{"compound": "orthorhombic Ni3Sb2", "space_group": "Ibam", "system": "(001) plane strained biaxially by +2%", "method": "mBEEF", "computed energy band gap [eV]": 0.0}
{"compound": "orthorhombic Ta6CrMo5", "space_group": "Immm", "method": "r2SCAN+rVV10", "computed energy band gap [eV]": 0.0}